First-principles data

An O atom (bonded to 2 Ga and 2 Zn; 3.30 Å from the defect) at an O vacancy (charge 0; the missing O was bonded to 2 Ga and 1 Zn; nearest metals Zn at 1.6 Å, Ga at 1.7 Å, Ga at 2.3 Å, Ga at 2.8 Å and Zn at 3.7 Å) in amorphous indium gallium zinc oxide with an atomic ratio of In:Ga:Zn = 1:2:1 was studied in LAK on r2SCAN geometries (remark: such values missed their lab check; a learned potential made the glass), where its ¹⁷O quadrupolar coupling constant C_Q equals 3.23 MHz. Substitutional F on the N site at a pure-screw threading dislocation (b = c) in hexagonal GaN (space group P63mc) (b = [0001], line direction [0001], lowest-energy core found, one defect every 10.4 Å along the line) was studied in r2SCAN (remark: this method missed its lab check in Si), where its defect–dislocation binding energy for q = +2, positive for attraction equals 2.31 eV, its defect–dislocation binding energy for q = +1, positive for attraction equals 3.58 eV and its defect–dislocation binding energy for q = 0, positive for attraction equals 4.38 eV. A C atom (in C2H5S; bonded to 2 H, C and S) of reacted EtSH (split into C2H5S (on Hf) and H (on O)) on bare a-HfO2 (areal coverage of 0.84 per square nanometer) was studied in HSE06 ΔSCF on r2SCAN+rVV10 geometries (remark: not checked against measurements; one small patch, and a learned potential made the glass; other products may be lower), where its ΔE_B(C 1s) vs. C bonded to 2 H, C and S in the free CH3CH2SH molecule equals -1.69 eV. Within rev-vdW-DF2, Sc in place of one Ru atom 2.3 Å below the stepped Ru(10-15) surface (remark: this method missed its lab check on pure metals) is found to have an E_f(Sc_Ru) with respect to solid Sc and Ru of -0.76 eV and an energy of segregation from the corresponding site 3.9 Å deep to this site (negative if favorable) of -0.21 eV. An O atom (bonded to 4 In; 2.43 Å from the defect) at interstitial H (charge -1; as a hydroxyl; nearest metals Zn at 2.5 Å, In at 2.6 Å, In at 2.6 Å, Zn at 2.7 Å and In at 2.9 Å) in amorphous In-Zn oxide (In:Zn = 2:1) was studied in HSE06 on r2SCAN geometries (remark: such values missed their lab check; a learned potential made the glass; it may ionize in a larger cell; metals trap two of the electrons, and in HSE06 such forms are almost never as stable as charge +1; includes a lasting rearrangement of the glass; the sign means little, as η is near 1), where its ¹⁷O quadrupolar coupling constant C_Q equals -1.88 MHz. the reaction Co(tmeda)Cl2* → Co(tmeda)Cl* + Cl* on Co/Si-terminated CoSi(100) precovered with 2.6 N(CH3)2 per nm² (1.56 nm² cell, tmeda: tetramethylethylenediamine) was studied in r2SCAN+rVV10//rev-vdW-DF2 (remark: the same calculation in rev-vdW-DF2 missed its lab check on clean surfaces' barriers; the energy of spin polarization is rev-vdW-DF2's; an adsorbed state may be short-lived; no saddle was found on the path; the slab's lower magnetic state isn't used), where its activation energy along the proposed path, from the adsorbed reactant equals 0.37 eV. A substitutional W impurity at the Sb site (WSb) in stibnite (Sb2S3) (Wyckoff position 4c, coordinated by 5 S at an average distance of 2.70 Å) was studied in HSE06 (remark: the carriers may be the host's own), where its lowest charge state that is stable equals -2 e. Within harmonic transition-state theory on rev-vdW-DF2, the reaction [CH3][N]1[SiH]2[N]([CH3])[C]12[CH3]* → cyclo[C(CH3)N(CH3)SiHN(CH3)]* on Ni(111) (remark: this method missed its lab check on barriers; it probably has a faster way to split; further bonds break past the saddle) is found to have a log10 of the forward rate coefficient in s⁻¹ at 200 °C of 4.1, a log10 of the forward rate coefficient in s⁻¹ at 300 °C of 5.3, a log10 of the forward rate coefficient in s⁻¹ at 400 °C of 6.1 and a log10 of the reactive sticking probability at 300 °C of 0.0. Within r2SCAN, an In atom (bonded to 6 O; to 5 O without the defect; 3.09 Å from the defect) at interstitial H (charge -1; as H on metal; nearest metals Ga at 1.7 Å, In at 1.8 Å, Ga at 2.7 Å, In at 3.1 Å and Ga at 3.3 Å) in a-InGaO (In:Ga = 1:1) (remark: such values missed their lab check, which had only other elements; a learned potential made the glass; usually not the lowest form at this charge; includes a lasting rearrangement of the glass) is found to have a ¹¹⁵In C_Q of -138 MHz and an EFG asymmetry parameter η of 0.89. Within HSE06, substitutional Si adjacent to substitutional Be (SiC–BeC) in diamond (C) (charge -1, spin 1/2, about C3v symmetry, nucleus: C with 3 C at 1.51 to 1.53 Å and 1 Be at 1.61 Å, 2.51 Å from the atom with the most spin, mean of 3 alike) is found to have a ¹³C isotropic hyperfine parameter a_iso of 19.1 MHz, a ¹³C anisotropic hyperfine parameter b (A∥ = a + 2b) of 7.65 MHz, a net unpaired spin inside the atomic Voronoi polyhedron of 0.061 electrons, a site-projected net spin of s character (PAW sphere) of 0.004 electrons and a site-projected net spin of p character (PAW sphere) of 0.036 electrons. WO2Cl2(ads) → WO2Cl(ads) + Cl(ads) on Si-terminated tetragonal WSi2(112), N(CH3)2-precovered at 4.0 nm⁻² (1.24 nm² of surface per periodic cell) was studied in harmonic transition-state theory on rev-vdW-DF2 (remark: this method missed its lab check on clean surfaces' barriers; the surface itself rearranges; the layer rearranges into a higher form than its reference, and a lower one may exist; the saddle has no imaginary mode on a rigid slab; may be too fast, as any rise to the separated fragments isn't counted), where its log10 of the forward rate coefficient in s⁻¹ at 200 °C equals 4.1, its log10 of the forward rate coefficient in s⁻¹ at 300 °C equals 5.5 and its log10 of the forward rate coefficient in s⁻¹ at 400 °C equals 6.6. A substitutional Sc impurity at the Al site adjacent to a substitutional Li impurity at the Al site (ScAl–LiAl) in AlN (charge -1, spin 1/2, about Cs symmetry, nucleus: N with 3 Al at 1.84 to 1.89 Å, 1 Li at 1.98 Å and 1 Sc at 2.78 Å, 3.35 Å from the atom with the most spin) was studied in HSE06, where its site-projected net spin of p character (PAW sphere) equals 0.018 electrons.